Computed values

We ran HSE06 at r2SCAN's lattice on C on Si's site next to O on C's site in 3C-SiC in F-43m (3C polytype, charge +1, C3v symmetry, local vibrational mode: the 2nd highest of 2, mostly of atoms other than the defect's C and O, 2-fold degenerate, in a phonon gap) (remark: its lab check passed, but had no case like this) and found that its ω_harm is 713 cm-1.
We ran PBEsol ΔSCF on r2SCAN+rVV10 geometries on a C atom (bonded to H, N and C, and to Pt of the surface; one of 2 alike) of intact adsorbed pyridine on bare (111)-oriented platinum surface (surface coverage 0.94 nm⁻²) (remark: its lab check passed, but had no case like this) and found that its C 1s binding energy (referenced to the Fermi level, calibrated to one measured line) is 284.99 eV.
When the aqueous cleavage of the Si-Ge bond of Si(GeH3)3-GeH3 (a cluster model of SiGe) by HF2⁻ with NH4⁺ (3 further explicit waters, etchant at 1 mol/L, its parts already together, direct path with no adduct) is calculated with LC-ωPBE-D3(BJ)/SMD//B3LYP-D4 (remark: this method missed its lab check), the Gibbs energy change ΔG for forming the prereaction complex from the separated reactants at 25 °C is 22.0 kJ mol⁻¹, the TS1 Gibbs energy at 25 °C referenced to the separated reactants (silicon–fluorine bond formation, silicon–germanium bond cleavage and hydrogen transfer) is 130.9 kJ mol⁻¹, the relative free energy of the post-cleavage intermediate carrying a new group on its center (25 °C, sum of isolated reactants set to zero) is 120.2 kJ mol⁻¹, the Gibbs free energy of the second transition state (H transfer) relative to the separated reactants at 25 °C is 121.5 kJ mol⁻¹ and the Gibbs free energy change from the separated reactants to the product complex at 25 °C is 6.2 kJ mol⁻¹.
We ran harmonic transition-state theory on RPBE//rev-vdW-DF2 on the reaction Al(CH3)2Cl* → Al(CH3)2* + Cl* on Al-terminated Al3Ti(110) precovered with 3.6 CH3CH(CH3)O per nm² (1.4 nm² cell) (remark: the layer rearranges into a higher form than its reference, and a lower one may exist; an adsorbed state may be short-lived; the saddle has no imaginary mode on a rigid slab; may be too fast, as any rise to the separated fragments isn't counted; the reactant is unbound in this method, so this means little) and found that its lg(k_fwd/s⁻¹) at 200 °C is 5.4, its lg(k_fwd/s⁻¹) at 300 °C is 6.5 and its lg(k_fwd/s⁻¹) at 400 °C is 7.4.